Calculated properties

- first transition state in the aqueous cleavage of the Si-N bond of SiF3-NHSiH3 (a cluster model of silicon nitride) by HF with H3O⁺, 3 further explicit waters, etchant at 1 mol/L, its parts already together, associative path; at this point: Si-F forms and H transfer: ωB97M-V/SMD//B3LYP-D4 (remark: the vibrations don't confirm a saddle) Wiberg bond order between the central Si and the leaving N 0.86, IAO charge on the central Si atom 2.06 e, partial charge on the leaving nitrogen from intrinsic atomic orbital analysis -1.21 e, Wiberg index for the partially formed Si-F bond 0.06
- third transition state for Si–N bond breaking in silicon nitride wet etching by aqueous HF (cluster model Si(NH$_{2}$)F$_{2}$-N(SiH$_{3}$)$_{2}$), 3 further explicit waters, etchant at 1 mol/L, associative path; at this point: 3 H transfers: ωB97M-V/SMD//B3LYP-D4 Wiberg bond order between the central Si and the leaving N 0.55, IAO charge on the central Si atom 1.88 e, partial charge on the leaving nitrogen from intrinsic atomic orbital analysis -1.28 e
- fifth transition state in the aqueous cleavage of the Si-N bond of Si(NH2)F2-N(SiH3)2 (a cluster model of silicon nitride) by HF2⁻, 3 further explicit waters, etchant at 1 mol/L, associative path; at this point: 2 H transfers: ωB97M-V/SMD//B3LYP-D4 Wiberg bond order between the central Si and the leaving N 0.52, IAO charge on the central Si atom 1.89 e, partial charge on the leaving nitrogen from intrinsic atomic orbital analysis -1.22 e
- TS2 of Si-N scission by HF(aq) (silicon nitride modeled as the cluster Si(NH$_{2}$)$_{3}$-N(SiH$_{3}$)$_{2}$), 3 further explicit waters, etchant at 1 mol/L, associative path; at this point: 2 H transfers: ωB97M-V/SMD//B3LYP-D4 Wiberg bond order between the central Si and the leaving N 0.72, IAO charge on the central Si atom 1.77 e, partial charge on the leaving nitrogen from intrinsic atomic orbital analysis -1.33 e